Calculated properties

According to DFT (PBE), rhombohedral ordered Mg0.75Zn0.25SiN2 (space group R-3m, #166) has a ρ of 4.347 g/cm^3, an average distance from each atom to its closest neighbor of 1.996 Å, a cell parameter a of 5.696 Å, a c of 14.79 Å, a mean nearest-neighbour (NN) distance of zinc for a coordination number of 6 of 2.190 Å and a mean nearest-neighbour (NN) distance of magnesium for a coordination number of 6 of 2.186 Å.

At the DFT (PBEsol) level, monoclinic Al6P4SbAs (space group Cm, #8) shows a ρ of 3.017 g/cm^3, an average distance from each atom to its closest neighbor of 2.397 Å, a cell parameter a of 6.876 Å, a b-axis length of 11.91 Å, a c of 6.876 Å and a cell angle beta (conventional cell) of 109.4 °.